| compound | case | functional | E_mix (reference: SnGeBi4Se8 and SnGeSb4Se8 sheets of the same type) [meV atom⁻¹] |
|---|---|---|---|
| SnGeBi3SbSe8 | sheet | MACE-MPA-0 (machine-learned potential) | 1.203 |